formula; space group; method; result
Tm7Ta8VC16; No. 2; DFT (r2SCAN); formation enthalpy -0.69 eV atom⁻¹
YCu4Al; No. 65; RPA on RPBE's orbitals, for r²SCAN's lowest face; γ_RPA 1.64 J m-2